First-principles data

- Li3Cu in Pm-3m: WC lowest q = 0 optical phonon frequency ν$_{opt}$ (minus sign if imaginary) 190.1 cm⁻¹
- niobium phosphide NbP in I4$_1$md: PET-OMAD-S+D3(BJ) (machine-learned potential) lowest q = 0 optical phonon frequency ν$_{opt}$ (minus sign if imaginary) 179.0 cm⁻¹
- copper oxide Cu$_2$O in Pn$\bar{3}$m, -1.2% biaxial strain in the (111) plane: rigid-ion Morse (force field) lowest q = 0 optical phonon frequency ν$_{opt}$ (minus sign if imaginary) -45.63 cm⁻¹
- zinc tin lead chloride ZnSnPbCl$_6$ in P312, on the lattice of CdSnPbCl6: PBEsol lowest q = 0 optical phonon frequency ν$_{opt}$ (minus sign if imaginary) -81.43 cm⁻¹
- indium selenide InSe, two-dimensional structure: SevenNet-l3i5 (machine-learned potential) lowest q = 0 optical phonon frequency ν$_{opt}$ (minus sign if imaginary) 30.70 cm⁻¹
- Al4SbP3 in P-43m, +2% uniaxial strain along [001]: GFN1-xTB (tight binding) lowest q = 0 optical phonon frequency ν$_{opt}$ (minus sign if imaginary) 75.45 cm⁻¹
- Pt-Ag-Cu compound PtAgCu$_2$ in C2/m: EAM (force field) lowest q = 0 optical phonon frequency ν$_{opt}$ (minus sign if imaginary) 84.16 cm⁻¹
- Li2 O6 P1 Ta1 in R$\bar{3}$: MACE-MPA-0+D3(BJ) (machine-learned potential) lowest q = 0 optical phonon frequency ν$_{opt}$ (minus sign if imaginary) 84.87 cm⁻¹
- indium aluminum nitride InAl$_2$N$_3$ in P3m1, -4.5% biaxial strain in the (0001) plane: PBEsol lowest q = 0 optical phonon frequency ν$_{opt}$ (minus sign if imaginary) 95.14 cm⁻¹
- Ca1 F1 Mg1 N1 in I$\bar{4}$m2: PET-MAD-S 1.6 (machine-learned potential) lowest q = 0 optical phonon frequency ν$_{opt}$ (minus sign if imaginary) 37.53 cm⁻¹
- Ga3As2Sb in Imm2, -1% biaxial strain in the (100) plane: MACE-MPA-0+D3(BJ) (machine-learned potential) lowest q = 0 optical phonon frequency ν$_{opt}$ (minus sign if imaginary) 60.91 cm⁻¹
- Al2 As1 Sb1 in R3m, +2% biaxial strain in the (11-20) plane: CHGNet 0.3.0 (machine-learned potential) lowest q = 0 optical phonon frequency ν$_{opt}$ (minus sign if imaginary) 53.35 cm⁻¹
- 2H-CuGaO2 in P63/mmc, +2% biaxial strain in the (0001) plane: r2SCAN lowest q = 0 optical phonon frequency ν$_{opt}$ (minus sign if imaginary) 52.32 cm⁻¹, orientationally averaged electronic relative permittivity ε$_r$,∞ 5.385, isotropically averaged refractive index n(λ → ∞) 2.321
- HfNb3O8 in P-42m: SevenNet-l3i5 (machine-learned potential) lowest q = 0 optical phonon frequency ν$_{opt}$ (minus sign if imaginary) 56.41 cm⁻¹
- zirconium titanium oxide ZrTi$_3$O$_8$ in Cmmm, +1.5% shear strain between [100] and [010]: GFN1-xTB (tight binding) lowest q = 0 optical phonon frequency ν$_{opt}$ (minus sign if imaginary) -181.5 cm⁻¹
- tin sulfide SnS$_2$, two-dimensional structure: r2SCAN lowest q = 0 optical phonon frequency ν$_{opt}$ (minus sign if imaginary) 198.3 cm⁻¹